Relaxed structures from a DFT study of B on Ga's site next to a vacancy of Ga in GaAs (F-43m)

They can include metastable forms, forms that only their symmetry keeps from distorting, and reference structures, such as a clean host or a free molecule. Many lattices were held, and may come from another functional. Learned potentials proposed many of the starting structures, and made any amorphous part.

A supercell with the defect (108 As, 1 B and 106 Ga atoms, charge -2, net moment 1 μB), relaxed in HSE06:
215
Lattice="0 0 -17.0037 17.0042 0 0 0 -17.0043 0" pbc="T T T"
B 2.862 -2.848 -16.976
As 1.581 -4.096 -15.763
As 4.101 -1.585 -15.737
As 1.406 -15.613 -15.604
As 7.041 -15.631 -15.601
As 12.757 -15.597 -15.593
As 4.242 -12.765 -15.596
As 9.909 -12.766 -15.596
As 15.589 -12.763 -15.599
As 1.416 -9.909 -15.597
As 7.078 -9.921 -15.591
As 12.769 -9.905 -15.598
As 4.248 -7.082 -15.59
As 9.917 -7.086 -15.59
As 15.64 -7.022 -15.615
As 7.086 -4.255 -15.588
As 12.756 -4.249 -15.591
As 9.922 -1.418 -15.591
As 15.561 -1.448 -15.594
Ga 5.659 -14.187 -14.179
Ga 11.34 -14.177 -14.18
Ga 17.002 -14.181 -14.178
Ga 2.827 -11.335 -14.184
Ga 8.5 -11.34 -14.176
Ga 14.176 -11.334 -14.18
Ga 5.663 -8.499 -14.175
Ga 11.343 -8.5 -14.174
Ga 17.002 -8.475 -14.19
Ga 8.505 -5.67 -14.17
Ga 14.184 -5.665 -14.187
Ga 2.834 -5.601 -14.239
Ga 0.07 -2.824 -14.247
Ga 5.619 -2.849 -14.219
Ga 11.343 -2.84 -14.178
Ga 2.819 -0.069 -14.232
Ga 8.492 -0.01 -14.181
Ga 14.177 -0.012 -14.177
As 4.237 -15.631 -12.796
As 9.913 -15.593 -12.762
As 15.586 -15.59 -12.753
As 1.416 -12.756 -12.76
As 7.077 -12.761 -12.761
As 12.754 -12.752 -12.759
As 4.246 -9.921 -12.76
As 9.92 -9.92 -12.756
As 15.595 -9.908 -12.764
As 7.085 -7.087 -12.753
As 12.763 -7.079 -12.757
As 1.426 -7.043 -12.796
As 4.25 -4.255 -12.752
As 9.92 -4.251 -12.753
As 15.632 -4.241 -12.8
As 1.416 -1.421 -12.751
As 7.049 -1.426 -12.789
As 12.755 -1.42 -12.754
Ga 2.829 -14.198 -11.357
Ga 2.83 -8.479 -11.361
Ga 8.483 -2.836 -11.355
Ga 14.202 -2.836 -11.357
Ga 8.499 -14.175 -11.338
Ga 14.172 -14.168 -11.335
Ga 0 -11.328 -11.337
Ga 5.662 -11.34 -11.337
Ga 11.34 -11.335 -11.336
Ga 8.505 -8.501 -11.333
Ga 14.178 -8.496 -11.334
Ga 0.007 -5.659 -11.346
Ga 5.668 -5.67 -11.333
Ga 11.348 -5.662 -11.332
Ga 2.832 -2.839 -11.332
Ga 5.657 -0.01 -11.346
Ga 11.335 -0.005 -11.338
Ga 17.002 -0.004 -11.33
As 1.418 -15.592 -9.915
As 7.076 -15.593 -9.925
As 12.752 -15.588 -9.921
As 4.242 -12.765 -9.929
As 9.918 -12.754 -9.92
As 15.591 -12.749 -9.916
As 1.42 -9.902 -9.922
As 7.082 -9.92 -9.918
As 12.757 -9.915 -9.917
As 4.248 -7.086 -9.921
As 9.923 -7.081 -9.915
As 15.594 -7.074 -9.917
As 1.415 -4.25 -9.914
As 7.085 -4.251 -9.918
As 12.773 -4.246 -9.922
As 4.247 -1.418 -9.916
As 9.909 -1.424 -9.928
As 15.592 -1.421 -9.913
Ga 5.658 -14.177 -8.498
Ga 11.339 -14.169 -8.499
Ga 17 -14.18 -8.491
Ga 2.83 -11.338 -8.494
Ga 8.502 -11.335 -8.498
Ga 14.177 -11.327 -8.492
Ga 0.011 -8.479 -8.481
Ga 5.664 -8.5 -8.495
Ga 11.346 -8.492 -8.492
Ga 2.835 -5.669 -8.491
Ga 8.506 -5.662 -8.49
Ga 14.196 -5.645 -8.477
Ga 0.004 -2.834 -8.472
Ga 5.66 -2.84 -8.495
Ga 11.344 -2.829 -8.494
Ga 2.814 -0.023 -8.481
Ga 8.5 -0.005 -8.503
Ga 14.168 -0.001 -8.491
As 4.244 -15.597 -7.081
As 9.917 -15.588 -7.086
As 15.598 -15.602 -7.074
As 1.421 -12.77 -7.068
As 7.079 -12.752 -7.084
As 12.758 -12.751 -7.08
As 4.24 -9.905 -7.069
As 9.921 -9.915 -7.081
As 15.593 -9.907 -7.071
As 7.081 -7.079 -7.075
As 12.762 -7.073 -7.076
As 1.407 -7.049 -7.054
As 4.247 -4.249 -7.082
As 9.916 -4.246 -7.065
As 1.414 -1.423 -7.054
As 7.084 -1.42 -7.083
As 12.767 -1.426 -7.071
As 15.595 -4.237 -7.046
Ga 8.503 -14.168 -5.666
Ga 14.172 -14.187 -5.667
Ga 0.004 -11.338 -5.655
Ga 5.658 -11.334 -5.662
Ga 11.346 -11.327 -5.661
Ga 8.504 -8.496 -5.66
Ga 5.651 -5.665 -5.654
Ga 5.661 -0.012 -5.661
Ga 11.347 -0.001 -5.67
Ga 2.815 -14.22 -5.631
Ga 2.832 -8.459 -5.641
Ga 14.197 -8.465 -5.641
Ga 0.081 -5.559 -5.57
Ga 11.361 -5.645 -5.642
Ga 2.765 -2.925 -5.617
Ga 8.481 -2.836 -5.636
Ga 14.251 -2.748 -5.587
Ga 16.906 -0.098 -5.6
As 7.085 -15.59 -4.253
As 4.244 -1.448 -4.278
As 1.401 -15.669 -4.225
As 12.764 -15.602 -4.241
As 4.239 -12.763 -4.249
As 15.597 -12.772 -4.241
As 9.922 -12.749 -4.247
As 1.414 -9.905 -4.244
As 7.074 -9.908 -4.243
As 12.767 -9.907 -4.245
As 9.921 -7.074 -4.244
As 4.223 -7.023 -4.198
As 15.603 -7.031 -4.236
As 7.038 -4.241 -4.206
As 12.792 -4.237 -4.243
As 9.925 -1.421 -4.247
As 1.265 -4.028 -4.072
As 15.764 -1.595 -4.074
Ga 2.738 -5.522 -2.855
Ga 14.238 -0.098 -2.932
Ga 0.009 -14.216 -2.825
Ga 5.659 -14.181 -2.836
Ga 11.347 -14.18 -2.839
Ga 2.827 -11.333 -2.834
Ga 8.501 -11.328 -2.834
Ga 14.183 -11.338 -2.83
Ga 0.002 -8.463 -2.831
Ga 5.648 -8.475 -2.836
Ga 11.357 -8.479 -2.823
Ga 8.492 -5.659 -2.827
Ga 14.268 -5.559 -2.753
Ga 5.591 -2.824 -2.765
Ga 11.366 -2.835 -2.83
Ga 2.827 -0.112 -2.804
Ga 8.507 -0.004 -2.837
As 15.767 -4.027 -1.57
As 15.613 -15.669 -1.433
As 4.234 -15.613 -1.428
As 9.923 -15.592 -1.416
As 1.412 -12.761 -1.422
As 7.078 -12.757 -1.418
As 12.771 -12.77 -1.414
As 4.241 -9.909 -1.418
As 9.916 -9.902 -1.414
As 15.594 -9.905 -1.419
As 1.412 -7.039 -1.422
As 7.041 -7.043 -1.408
As 12.785 -7.049 -1.427
As 9.924 -4.25 -1.419
As 7.087 -1.421 -1.419
As 12.784 -1.423 -1.42
As 4.075 -4.096 -1.253
As 1.642 -1.607 -1.193
Ga 16.983 -5.522 -0.097
Ga 14.221 -2.926 -0.069
Ga 2.823 -14.189 -0.011
Ga 8.481 -14.198 -0.005
Ga 14.207 -14.22 -0.019
Ga 0.001 -11.333 -0.007
Ga 5.654 -11.336 -0.007
Ga 11.344 -11.338 -0.004
Ga 2.813 -8.472 -0.021
Ga 8.477 -8.48 -0.004
Ga 14.198 -8.459 -0.002
Ga 11.347 -5.669 0.001
Ga 5.599 -5.601 0
Ga 8.506 -2.839 -0.002
Ga 0.03 -0.112 -0.008
Ga 5.606 -0.069 -0.015
Ga 11.357 -0.023 -0.02
